First-principles data

| formula | theory | remark | result |
|---|---|---|---|
| BaNiF6(11-20) (R-3m) with a NbN(100) (Fm-3m) overlayer | r2SCAN+rVV10 | this method failed a lab check: work of separation | work of separation 3.31 J/m² |
| BaSnO3(100) (Pm-3m) with a PrBr3(10-11) (P63/m) overlayer | r2SCAN+rVV10 | - | work of separation 0.501 J/m²; shortest distance across 2.17 Å; interface dipole 1.16 eV |